First-principles data

## ordered Ta0.25Nb0.75P [Cmmm]
r2SCAN+rVV10 results
computed energy band gap: 0.00 eV

## HfNiP [Pnma]
DFT-PBE results
largest atomic spin magnetic moment: 0.000 μ_B

## α-quartz germanium(IV) oxide [P3221]
DFT-r2SCAN results
remark: doubtful: it includes the strain energy of another functional's geometry
relative energy E_rel (reference: P6222 structure): -84.54 meV per atom

## TiNbO4 [P-4m2], 6 GPa
r2SCAN+rVV10 results
net magnetic moment μ: 0.17 μB/atom

## Pb2HfTiO6 [P4/mmm], at 20 GPa
DFT-PBEsol results
cell volume per atom: 11.9 Å^3/atom

## K2BrI [P4/mmm]
PET-MAD-S 1.6 (machine-learned potential) results
E_f: -1.91 eV per atom

## Ce2SrPbO6 [R3]
MACE-MPA-0 (machine-learned potential) results
cell volume per atom: 16.7 Å^3/atom

## TiPdAgIn [F-43m]
PET-MAD-S 1.6 (machine-learned potential) results
remark: without LO-TO splitting
ω_max(Γ): 223 cm⁻¹